LaOsIrP₂ (lanthanum osmium iridium phosphide) (P4/nmm), (112) face by learned potential, on a structure that it relaxed and DFT didn't => machine-learning force field (MLFF) adsorption energy ΔE_ads of N at a geometry relaxed only with the MLFF -1.02 eV, machine-learning force field (MLFF) adsorption energy ΔE_ads of O at a geometry relaxed only with the MLFF -0.50 eV, ΔΔE_ads(N − O) with both relaxation and energies from a machine-learning interatomic potential and no DFT relaxation -0.51 eV
Sc-Co-Ni compound ScCoNi (Imma), (101) face by learned potential, on a structure that it relaxed and DFT didn't => machine-learning force field (MLFF) adsorption energy ΔE_ads of N at a geometry relaxed only with the MLFF -1.33 eV